{"formula": "W4SeS7", "case": "sheet", "xc": "GGA-PBE", "remark": "doubtful", "electron affinity [eV]": 3.64}
{"formula": "(10-10)-oriented NiAs-type VP surface", "case": "thickness t = 13.6 Å", "xc": "GGA-PBE", "density of states within about 0.2 eV of the Fermi level [states/eV per atom]": 0.864}
{"formula": "Fe2SSe", "sg": "P21/m", "case": "sheet, 2-layer", "xc": "rVV10", "remark": "doubtful", "density of states within about 0.2 eV of the Fermi level [states/eV per atom]": 0.613}
{"formula": "Ag2BrCl", "sg": "P4/mmm", "xc": "GGA-PBE", "volume [Å³ per atom]": 23.5}
{"formula": "(11-20)-oriented Zn4S3Se surface", "sg": "P3m1", "case": "thickness t = 7.7 Å", "xc": "r²SCAN", "surface energy [J/m²]": 0.44}
{"formula": "(11-20)-oriented PdNi surface", "sg": "R-3m", "case": "thickness t = 4.0 Å", "xc": "GGA-PBE", "mean distance to the nearest neighbour [Å]": 2.503, "distance between the film's outermost nuclei [Å]": 2.727, "shortest distance between two atoms [Å]": 2.303}
{"formula": "TaMoSe4", "case": "neutral Mo vacancy in a sheet, 36-atom cell", "xc": "GGA-PBE", "density of states within about 0.4 eV of the Fermi level [states/eV per atom]": 0.521}
{"formula": "(0001)-oriented Sc2O3 surface", "sg": "R-3c", "case": "thickness t = 4.7 Å", "xc": "GGA-PBEsol", "ionization potential [eV]": 3.97}
{"formula": "Cd2SSe", "sg": "P4/mmm", "case": "(110) surface, 8.3 Å film", "xc": "WC", "remark": "doubtful: it includes the strain energy of another functional's geometry", "surface energy [J/m²]": 0.34}
{"formula": "beta-GaAlO3", "sg": "C2/m", "case": "(100) surface, 11.8 Å film", "xc": "GGA-PBE", "mean distance to the nearest neighbour [Å]": 1.862, "distance between the film's outermost nuclei [Å]": 9.951, "shortest distance between two atoms [Å]": 1.821}
{"formula": "(001)-oriented FeSi-type MnSi surface", "case": "thickness t = 6.8 Å", "xc": "GGA-PBE", "net moment [μB per atom]": 0.87}
{"formula": "Ga2AlAs3", "sg": "P63mc", "xc": "HSE06@PBE", "calculated widest gap near the Fermi level [eV]": 1.511, "calculated gap between filled and empty levels [eV]": 1.511}
{"formula": "(100)-oriented GeSiO4 surface", "sg": "Cmmm", "case": "thickness t = 9.2 Å", "xc": "SevenNet-0 (machine-learned potential)", "surface energy [J/m²]": 1.14}
{"formula": "Ir2Pd3", "sg": "Immm", "xc": "PET-OMat-S (machine-learned potential)", "volume [Å³ per atom]": 14.9}
{"formula": "Ti2N2O", "sg": "Cmc21", "xc": "GGA-PBEsol", "shear modulus (Hill average) [GPa]": 28.05, "Young's modulus (Hill average) [GPa]": 77.09, "Poisson's ratio (Hill average)": 0.374, "longitudinal speed of sound in a polycrystal [km/s]": 6.984, "transverse speed of sound in a polycrystal [km/s]": 3.133}
{"formula": "Hf2ZrTiS8", "sg": "C2/m", "xc": "PBE+D3(BJ)", "mean spacing of the layers [Å]": 5.701}
{"formula": "NaLiNb2O6", "sg": "R3", "case": "neutral Na vacancy defect, supercell size: 40 atoms", "xc": "GGA-PBEsol", "net spin moment of the cell [μB]": 0.966, "largest spin moment on one atom [μB]": 0.067}
{"formula": "(11-20)-oriented In2Ga2PAs3 surface", "sg": "R3m", "case": "thickness t = 8.2 Å", "xc": "LDA", "mean distance to the nearest neighbour [Å]": 2.437, "distance between the film's outermost nuclei [Å]": 7.027, "shortest distance between two atoms [Å]": 2.331}
{"formula": "Sn3PbSeS3", "sg": "P4/mmm", "xc": "GGA-PBE", "remark": "doubtful: the cell and its end members may not have kept one structure", "energy of mixing from Pb4SeS3 and Sn4SeS3 in the Pm-3m structure [meV/atom]": 6.900}
{"formula": "InGaSe2", "sg": "R3m", "case": "sheet, 3-layer", "xc": "LDA", "calculated smallest direct gap [eV]": 0.669}
{"formula": "(010)-oriented Cd2MnS3 surface", "sg": "Imm2", "case": "thickness t = 18.1 Å", "xc": "GGA-PBE", "electron affinity [eV]": 4.35}
{"formula": "(001)-oriented ZrS2 surface", "sg": "P21/c", "case": "thickness t = 12.4 Å", "xc": "GGA-PBEsol", "mean distance to the nearest neighbour [Å]": 2.474, "distance between the film's outermost nuclei [Å]": 11.73, "shortest distance between two atoms [Å]": 2.351}
{"formula": "HfTiV2O8", "sg": "C222", "xc": "PW91", "density of states within about 0.4 eV of the Fermi level [states/eV per atom]": 0.438, "spin polarisation near the Fermi level [%]": 87.55, "largest spin moment on one atom [μB]": 0.933}
{"formula": "Sc4InN5", "sg": "I4/m", "case": "Mn substituting for Sc, 1 in 12", "xc": "PET-OMat-S (machine-learned potential)", "substitution energy [eV]": 4.03}
{"formula": "SnSiC2", "sg": "P63mc", "case": "(10-10) surface, 11.6 Å film", "xc": "GGA-PBE", "electron affinity [eV]": 4.94}
{"formula": "YSc2N3", "sg": "Immm", "xc": "GGA-PBEsol", "shear modulus (Hill average) [GPa]": 145.3, "Young's modulus (Hill average) [GPa]": 349.0}
{"formula": "MgZn4O5", "sg": "Cm", "case": "neutral native O interstitial, supercell size: 30 atoms", "xc": "HSE06@PBE", "calculated widest gap near the Fermi level [eV]": 2.818, "calculated gap between filled and empty levels [eV]": 2.818, "experiment": "Zn0.8Mg0.2O (alloy, wurtzite, P63mc): optical gap 3.75 eV (film, 300 K, nominal composition, Mg fraction 0.1725 by EDX, Tauc plot of absorption)"}
{"formula": "Sb2SSeTe", "sg": "R3m", "case": "sheet, 1 layer", "xc": "PBE+D3", "remark": "doubtful", "electron affinity [eV]": 4.46}
{"formula": "Cu2GaInO4", "sg": "P-3m1", "case": "neutral Ga vacancy, 32-atom cell", "xc": "HSE", "calculated gap between filled and empty levels [eV]": 0.000, "net spin moment of the cell [μB]": 3, "largest spin moment on one atom [μB]": 0.283}
{"formula": "HfTi3N4", "sg": "Cmmm", "case": "substitutional Pb impurity at the Ti site (site 2 of 2), dopant: Pb, 8.33%", "xc": "GGA-PBEsol", "density of states within about 0.4 eV of the Fermi level [states/eV per atom]": 0.415}
{"formula": "ScAlIn2O6", "sg": "R3", "xc": "GGA-PBEsol", "remark": "doubtful", "hole mass (harmonic mean over directions) [m_e]": 1.547}
{"formula": "demicheleite-(Cl) (BiSCl)", "case": "neutral antisite S on the Cl sublattice, 24-atom supercell, referenced to the pure elements", "xc": "PBE+D3(BJ)", "defect formation energy [eV]": 2.26}